First-principles data

Ga/W(110) (single adatom) was studied in r2SCAN+rVV10, where its distance to the nearest W atom (at the easiest hop's saddle) equals 2.56 Å, its height above the clean surface's outermost atom (at the easiest hop's saddle) equals 2.11 Å, its Bader charge (at the easiest hop's saddle) equals 0.00 e and its magnitude of its Hirshfeld spin moment (at the easiest hop's saddle) equals 0.00 μB.